DFT results

At the rev-vdW-DF2 level, Co2Ni2Ga3Hg (space group Fmmm) (remark: doubtful: it includes the strain energy of another functional's geometry) shows a ΔH_mix relative to CoNiGa2 (P4/mmm) and CoNiHg2 (P4/mmm) of 66.54 meV/atom.

At the DFT (r2SCAN) level, Co2Ni2GaHg3 (space group Fmmm) (remark: doubtful: the cell and its end members may not have kept one structure) shows a ΔH_mix relative to CoNiGa2 (P4/mmm) and CoNiHg2 (P4/mmm) of 77.89 meV/atom.